Computed values

- ZnSe, hydrogen interstitial defect, defect charge +1, point group C3v: PBEsol at r²SCAN's lattice bond length H-Se (at the defect, 64-site cell, one k-point) 1.497 Å